Calculated properties

At the RPBE//r2SCAN+rVV10 level, the reaction O-Hf(NEtMe)3* + H2Se → O-Hf(NEtMe)2(SeH)* + HNEtMe (co-reactant's ligand exchange; following O-H* + Hf(NEtMe)4 → O-Hf(NEtMe)3* + HNEtMe; the grafted Hf is bonded to one O and one OH of the surface) on hydroxylated (101) surface of α-cristobalite SiO2, 4.9 OH nm⁻², all single silanols (1.63 nm² surface cell) (remark: not checked against measurements; includes a rearrangement after desorption; other bonds change too) shows a product desorption energy of -2.03 eV.